Calculated properties

According to DFT (PBEsol), tetragonal CoLa2MgC (P4/mmm) (at 2 GPa) has a density of states within about 0.2 eV of the Fermi level of 0.708 states/eV per atom.
According to r2SCAN meta-GGA, Lu5SbBi4 (I4/m) has a density of states within about 0.2 eV of the Fermi level of 0.117 states/eV per atom.
At the DFT (PBEsol) level, hexagonal Ir6TiNb (P-6m2) shows a density of states within about 0.2 eV of the Fermi level of 0.552 states/eV per atom.
According to DFT (PBEsol), tetragonal CuO (cupric oxide) (P42/mmc) (+3% shear strain between [001] and [100]) has a density of states within about 0.2 eV of the Fermi level of 0.546 states/eV per atom, a mean Fermi velocity of 3.047 10⁵ m/s, an energy relative to the unstrained cell of 0.270 meV/atom and a shear stress of 0.274 GPa.
At the DFT (PBEsol) level, hexagonal Sc4GaC2Bi (P-6m2) shows a density of states within about 0.2 eV of the Fermi level of 0.383 states/eV per atom, a shear modulus (Hill average) of 60.01 GPa, a Young's modulus (Hill average) of 148.9 GPa, an elastic constant C11 of 198.3 GPa, an elastic constant C12 of 65.66 GPa and an elastic constant C13 of 41.49 GPa.
According to WC, CrIr3 (Pm-3m) (+1.5% uniaxial strain along [111], other dimensions held) has a density of states within about 0.2 eV of the Fermi level of 0.743 states/eV per atom, a mean Fermi velocity of 5.576 10⁵ m/s, a spin polarisation near the Fermi level of 40.65 % and a largest spin moment on one atom of 1.687 μB.
At the SG4 level, CuSiP2 (I-42d) (-3.6% uniaxial strain along [100], other dimensions held) shows a density of states within about 0.2 eV of the Fermi level of 0.481 states/eV per atom, an energy relative to the unstrained cell of 7.225 meV/atom and a uniaxial stress, positive in tension of -3.685 GPa.
At the DFT (PBEsol) level, hexagonal Ga3CoSc3Ge2 (P-62m) shows a density of states within about 0.2 eV of the Fermi level of 0.304 states/eV per atom, a shear modulus (Hill average) of 76.80 GPa, a Young's modulus (Hill average) of 186.3 GPa, an elastic constant C11 of 192.0 GPa, an elastic constant C12 of 60.30 GPa and an elastic constant C13 of 67.05 GPa.
According to HSE06 hybrid DFT, hexagonal Sn2GePb (P-6m2) (-1.6% biaxial strain in the (10-10) plane) has a density of states within about 0.2 eV of the Fermi level of 0.074 states/eV per atom.
At the DFT (PBEsol) level, trigonal PbFe5 (P-3m1) (spins ferromagnetic) shows a density of states within about 0.2 eV of the Fermi level of 0.670 states/eV per atom, a spin polarisation near the Fermi level of -22.62 % and a largest spin moment on one atom of 2.444 μB.
At the DFT (PBEsol) level, tetragonal In4SbSe3 (I4/mmm) (-1% biaxial strain in the (001) plane) shows a density of states within about 0.2 eV of the Fermi level of 0.364 states/eV per atom, an energy relative to the unstrained cell of 1.845 meV/atom and a mean in-plane stress, positive in tension of -1.206 GPa.
At the HSE06 hybrid DFT level, trigonal Fe3Pd2Co3 (P3m1) shows a density of states within about 0.2 eV of the Fermi level of 0.343 states/eV per atom, a spin polarisation near the Fermi level of -36.71 % and a largest spin moment on one atom of 3.316 μB.
At the DFT-LDA level, fcc iridium (Fm-3m) (+3% biaxial strain in the (110) plane) shows a density of states within about 0.2 eV of the Fermi level of 0.955 states/eV per atom, a mean Fermi velocity of 7.567 10⁵ m/s, an energy relative to the unstrained cell of 61.92 meV/atom and a mean in-plane stress, positive in tension of 22.51 GPa.
At the DFT-LDA level, Y2ReRu2 (Immm) shows a density of states within about 0.2 eV of the Fermi level of 0.665 states/eV per atom.
According to DFT (PBEsol), cubic HgKBr3 (Pm-3m) has a density of states within about 0.2 eV of the Fermi level of 0.170 states/eV per atom, a shear modulus (Hill average) of 8.24 GPa, a Young's modulus (Hill average) of 22.57 GPa, an elastic constant C11 of 46.38 GPa, an elastic constant C12 of 20.23 GPa and an elastic constant C44 of 5.99 GPa.
According to HSE06 hybrid DFT, Pt3Si (C2/m) has a density of states within about 0.2 eV of the Fermi level of 0.140 states/eV per atom.
According to HISS, cubic Ru3As (Pm-3n) (on the lattice of Fe3As) has a density of states within about 0.2 eV of the Fermi level of 0.575 states/eV per atom.
According to DFT-LDA, hexagonal FeZrSb (P63mc) has a density of states within about 0.2 eV of the Fermi level of 0.779 states/eV per atom, a spin polarisation near the Fermi level of -70.54 %, a largest spin moment on one atom of 0.897 μB, a magnetocrystalline anisotropy (positive for an easy axis) of -0.050 meV/atom, a magnetocrystalline anisotropy per volume (positive for an easy axis) of -0.446 MJ/m³ and an orbital moment of the most magnetic element of 0.050 μB.
According to DFT (PBEsol), hexagonal SnTi4SiN2 (P-6m2) has a density of states within about 0.2 eV of the Fermi level of 0.567 states/eV per atom, a shear modulus (Hill average) of 93.11 GPa, a Young's modulus (Hill average) of 236.7 GPa, an elastic constant C11 of 261.2 GPa, an elastic constant C12 of 110.5 GPa and an elastic constant C13 of 127.5 GPa.
At the optB86b-vdW+SOC level, hexagonal CoPtBa2Sb2 (P-6m2) shows a density of states within about 0.2 eV of the Fermi level of 1.087 states/eV per atom, a largest spin moment on one atom of 1.297 μB and a largest orbital moment on one atom, in size of 0.219 μB.
According to r2SCAN+D3(BJ), 1T-silicon ditelluride (-3% uniaxial strain along [11-20]) has a density of states within about 0.2 eV of the Fermi level of 0.373 states/eV per atom, a mean Fermi velocity of 5.551 10⁵ m/s, an energy relative to the unstrained cell of 4.461 meV/atom and a uniaxial stress, positive in tension of -2.005 GPa.
According to DFT (PBEsol), orthorhombic InTi3O (Cmcm) has a density of states within about 0.2 eV of the Fermi level of 0.606 states/eV per atom.
According to WC, CaAg6Sb2 (P4/mmm) has a density of states within about 0.2 eV of the Fermi level of 0.314 states/eV per atom.
According to rVV10, tetragonal PdMn (P4/mmm) (at 3 GPa) (remark: not the ground state; doubtful: the average over energy may be far from the value at the Fermi level itself, and can even change the other way) has a density of states within about 0.2 eV of the Fermi level of 0.522 states/eV per atom.
According to optB88-vdW, monoclinic W6Mo (C2/m) has a density of states within about 0.2 eV of the Fermi level of 0.509 states/eV per atom.
According to DFT (PBEsol), monoclinic In2CuAg2 (C2/m) (-1.5% biaxial strain in the (010) plane) has a density of states within about 0.2 eV of the Fermi level of 0.278 states/eV per atom, an energy relative to the unstrained cell of 3.914 meV/atom and a mean in-plane stress, positive in tension of -2.231 GPa.
According to MGGAC, monoclinic ZnAu5Ag4 (P2/m) (+1% uniaxial strain along [100]) has a density of states within about 0.2 eV of the Fermi level of 0.263 states/eV per atom.
According to HSE06 hybrid DFT, orthorhombic NiSi (nickel monosilicide) (Pmmn) has a density of states within about 0.2 eV of the Fermi level of 0.186 states/eV per atom and a mean Fermi velocity of 8.410 10⁵ m/s.
At the SCAN+rVV10 level, hexagonal SnMn2 (P-62m) (on the lattice of Mn2Ge) shows a density of states within about 0.2 eV of the Fermi level of 0.380 states/eV per atom, a spin polarisation near the Fermi level of -32.02 % and a largest spin moment on one atom of 3.085 μB.
According to HSE06 hybrid DFT, monoclinic AuSbSe (C2/m) (on the lattice of AuSbTe) has a density of states within about 0.2 eV of the Fermi level of 0.118 states/eV per atom.
According to WC, tetragonal Pd2Ti (I4/mmm) (at 10 GPa) has a density of states within about 0.2 eV of the Fermi level of 0.675 states/eV per atom and a mean Fermi velocity of 3.366 10⁵ m/s.
According to DFT (PBEsol), monoclinic InAuNi4 (C2/m) (at 7.5 GPa) has a density of states within about 0.2 eV of the Fermi level of 1.138 states/eV per atom.